Compound; Symmetry; Case; Functional; Remark; Result
antipolar orthorhombic (Pbca) HfO2 with Sc on 6.25% of the cation sites and compensating vacancies on 1.56% of the O sites; -; stress-free, one quasi-random Hf30Sc2O63 cell; HSE06 on r2SCAN+rVV10 geometries; not checked against measurements; "top of the occupied states relative to that of the polar Pca2_1 phase, anion-aligned -0.11 eV; E_CBM − E_CBM(polar Pca21 phase), aligned at the anions -0.04 eV"
otherwise clean Si(001)-2×1, strained by +3.0% in its plane; -; "reaction SiH2Cl* → SiHCl* + H* (decomposition of an adsorbed fragment; the group's H moves to a surface Si atom that is three or more bonds from its site, and its Si atom bonds to a surface Si atom that is two bonds from its site) at the two atoms of one dimer (Si-SiH2Cl and Si-Cl), 2.51 nm² cell"; RPBE//r2SCAN+rVV10; "not checked against measurements; a bare dimer is flat rather than buckled in some state; on this stretched face a flat dimer may be lower"; "reaction energy -0.75 eV; reaction energy for forming the product at the most favourable site found -0.58 eV"
bare Cu(111) slab; -; "reaction SiH3(NiPr2) → C6H16NSi* + H* (by C-H scission; SiH3(NiPr2) = (diisopropylamino)silane), 0.88 nm² periodic slab, gas held at 10 Pa"; transition-state theory on optB88-vdW//r2SCAN+rVV10; "r2SCAN+rVV10 missed its lab check on sticking probabilities; assumes that the H is carried off; with estimated vibrations"; "log10 of net reaction events per site per second at 150 °C, disregarding competing reactions -5.5; log10 of net reaction events per site per second at 250 °C, disregarding competing reactions -4.7; log10 of net reaction events per site per second at 350 °C, disregarding competing reactions -4.1; log10 of net reaction events per site per second at 450 °C, disregarding competing reactions -3.6"
aqueous conversion of [ReO3(HO2)(H2O2)(H2O)] (distorted octahedral, singlet, ligand bound by 1 O and 1 OH, protonated at O ×2 and coordinated O) to [ReO2(HO2)(O2)] (trigonal bipyramidal, singlet, ligand bound by 3 O, protonated at O); -; "balanced by liquid water; ligand, in any protonation state: peroxide"; ωB97M-V/SMD//B3LYP-D4 with no outer waters; not checked against measurements; ΔG°(25 °C) -20.3 kJ mol⁻¹
O2* dissociation to 2 O* on Si-terminated tetragonal MoSi2(112) in the presence of preadsorbed oxygen (12.1 atoms/nm²); -; 1.24 nm² surface supercell; harmonic transition-state theory on r2SCAN+rVV10//rev-vdW-DF2; "the same calculation in rev-vdW-DF2 missed its lab check on clean surfaces' barriers; the surface itself rearranges; the layer rearranges into a higher form than its reference, and a lower one may exist; the layer has a lower arrangement that the search missed; may include a further rebuilding of the surface; the path may rise further; only an estimate, as no saddle converged"; log10 of the reverse rate constant in s⁻¹ at 300 °C, per site at unit coverages -27.6
gaseous BCl(NMe2); -; name: chloro(dimethylamido)boron; binary-encounter-Bethe (BEB) theory on Hartree-Fock orbitals with an ωB97M-V threshold; not checked against measurements; "electron-impact TICS at 50 eV 11.6 Å²; electron-impact TICS at 70 eV 12.3 Å²; electron-impact TICS at 100 eV 12.0 Å²; electron-impact TICS at 200 eV 9.46 Å²; electron-impact TICS at 500 eV 5.52 Å²; electron-impact TICS at 1000 eV 3.34 Å²"
amorphous TeO2 with one added Cu atom; -; 0 charge state, average over supercells; r2SCAN+rVV10 on r2SCAN geometries; "not checked against measurements; a learned potential made the glass; charge or spin leaves the guest in some cells"; migration barrier over 10 Å from the lowest-energy site 1.29 eV
amorphous InGaZnO4 of low density (5.53 g/cm³); -; O atom (neighbours Ga at 1.84 Å (which has 4 O), Zn at 1.89 Å (4 O), Zn at 1.95 Å (4 O)), defect-free, quenched sample 8; HSE06 ΔSCF on r2SCAN geometries; "not checked against measurements; a learned potential made the glass"; O 1s core-level binding energy shift relative to the O average in the defect-free film 0.00 eV
thermal ALD of Rh on Rh(111) from [RhCl(CO)2]2, then chd; -; doses: 10 Pa for 2 s then 100 Pa for 10 s, with 5 s purges, chd: 1,3-cyclohexadiene; a mean-field microkinetic model on RPBE//rev-vdW-DF2 (worse than guessing on published processes); "this model missed its lab check; the model has no sink for the precursor's carbon, so any that stays limits growth; no growth of Rh; that may be false, as this functional puts deposition too far uphill"; net Rh gain per ALD cycle at a substrate temperature of 100 °C 0.0059 atoms/nm²
bare Ru(0001) slab; -; "(ethylcyclopentadienyl)(pyrrolyl)ruthenium adsorbed on a full inhibitor layer of (dimethylamino)trimethylsilane (bound by SiMe3(NMe2) → SiC5H14N* + ½ H2; 1.9 per nm²), less one molecule per cell,, 1.57 nm² periodic slab, gas held at 10 Pa"; transition-state theory on r2SCAN+rVV10; "not checked against measurements; with estimated vibrations"; log10 of the equilibrium fractional coverage by the intact molecule at 250 °C, ignoring reactions 0.0
chlorinated m-HfO2(-111), Cl areal density 9.2 × 10¹⁴ cm⁻²; -; reaction Hf* + CO(g) → Hf(CO)* at a top Hf atom (originally bonded to 4 O and 3 Cl), surface unit cell of 1.31 nm²; HSE06-D3(BJ)//r2SCAN+rVV10; "not checked against measurements; includes the strain of a crowded layer; may include a rearrangement of the surface"; ΔE of ligand uptake -0.35 eV
Si2ON2; Cmc21; Ag on Si's site; DD-RSH-CAM; -; full width at half maximum of the emission band at room temperature for electron capture at charge -1 0.67 eV
W(110) (clean surface); -; "surface W atom (bonded to 10 W, and to Cl of the adsorbate; level with the adsorbate-free surface's top heavy atom; one of 7 alike) beside the adsorbed product of the step MoOCl4 → MoOCl3* + Cl*, adsorbed at a surface density of 0.88 × 10¹⁴ per cm²"; r2SCAN+rVV10; "not fully relaxed in its magnetic state; the product may have lower forms"; "shortest W–W bond 2.65 Å; largest bonded W–W distance 3.20 Å; W–Cl bond length to the adsorbate 2.57 Å"
reaction Co(CH3CH(CH3)NCHCHNC(CH3)CH3)(iPr-dad)* → Co(iPr-dad)* + CH3CH(CH3)NCHCHNC(CH3)CH3* on Al/Co-terminated CoAl(110); -; iPr-dad: 1,4-diisopropyl-1,4-diazabutadiene; RPBE//rev-vdW-DF2; "the program warned about an electronic state; the barrier may be far too high, as the path may not begin at the reactant's lowest pose"; energy barrier for the surface reaction from the adsorbed initial state 1.00 eV
single oxygen vacancy flanked by 2 N that substitute for 2 O, near the interface of amorphous HfO2 on amorphous In3GaZn2O8; -; 0.1 Å from interface 1 on the amorphous HfO2 side; HSE06; "one site in one model; shallow levels aren't counted; the defect moves or rebonds away from this site; includes a wider rearrangement of the stack"; "lowest-formation-energy charge state with the Fermi level at the valence band edge of amorphous In3GaZn2O8 4 e; q(EF = E_CBM), a-In3GaZn2O8 0.00 e"
4H-SiC; P63mc; S on C's site next to interstitial O, 4H polytype, charge 0, Cs symmetry, local vibrational mode: the highest of 2; HSE06 at r2SCAN's lattice; "the structure may be metastable in r2SCAN; may lie within the host's longitudinal optical band"; harmonic vibrational frequency 1003 cm^-1
Sc3MgRu2; P4/mmm; r2SCAN structure; r2SCAN; -; average Fermi velocity 5.52 ×10⁵ m/s
the gas-phase dissociative ionization e⁻ + Co(MeCp)2 → Co(MeCp)⁺ + MeCp + 2 e⁻; -; -; ωB97M-V//ωB97X-D3(BJ); not checked against measurements; thermodynamic energy threshold E_thr at 0 K 10.15 eV
Y substituting for S in free-standing monolayer 2H-WS2; -; -; dielectric-dependent range-separated hybrid r2SCAN; -; "ground-state charge for electron chemical potential at midgap 0.00 e; stable charge state, max. 1 e; lowest accessible stable charge state q -1 e"
gaseous AsH2(OEt)⁻; -; doublet, anion of: ethoxyarsine; ωB97X-D3(BJ); the ion is at best metastable; "Hirshfeld charge q(As) -0.27 e; net Hirshfeld charge on each monatomic H ligand of the central As -0.07 e; Hirshfeld charge on the ethoxy ligand -0.60 e; Hirshfeld Nα − Nβ for the As atom 0.72; Hirshfeld spin population of each monatomic H ligand on the central As 0.03; ethoxy group spin population (Hirshfeld) 0.23"
a-In–Ga–Zn–O with cation ratio In:Ga:Zn = 4:1:1; -; O atom (bonded to 2 In and 1 Ga at 1.90 to 2.07 Å), quenched sample no. 3, free of defects; r2SCAN with semicore states; "such values missed their lab check; a learned potential made the glass"; ¹⁷O quadrupole coupling constant (C_Q) 4.89 MHz
thermal Ni2Si ALD with the precursor Ni(CH2CHCH2)2 followed by the co-reactant SiH3CH3 on nickel-terminated δ-phase Ni2Si(100) (lattice constants b < a < c); -; doses: 10 Pa for 2 s then 100 Pa for 10 s, with 5 s purges; a mean-field microkinetic model on optB88-vdW//rev-vdW-DF2 (worse than guessing on published processes); "this model missed its lab check; growth from the precursor alone may be false; the precursor already loosens a ligand as it lands; the model has no sink for the precursor's carbon, so any that stays limits growth; saturation is unsure, as dense layers rebuild the surface; unlimited, CVD-like growth from an endless supply of gas, off the film's composition, with solid C favoured"; "net Ni gain per ALD cycle at a substrate temperature of 400 °C 170000 atoms/nm²; net Si gain per ALD cycle at a substrate temperature of 400 °C 340000 atoms/nm²"
isolated neutral Se–I diatomic system; -; lowest electronic state found, relative to the separated-atom limit; scalar-relativistic LDA; not checked against measurements; "E_int at R = 1.3 Å 62.14 eV; E_int at R = 1.4 Å 40.91 eV; E_int at R = 1.5 Å 26.19 eV; E_int at R = 1.6 Å 16.03 eV; E_int at R = 1.8 Å 4.380 eV; E_int at R = 2 Å -0.765 eV"
β-ZrF4(100); -; reaction Zr(C2H5)3* + F* → Zr vacancy + ZrF(C2H5)3(g) at a top Zr atom (originally bonded to 6 F), 1.54 nm² cell; RPBE//r2SCAN+rVV10; not checked against measurements; desorption energy of the volatile etch product -0.57 eV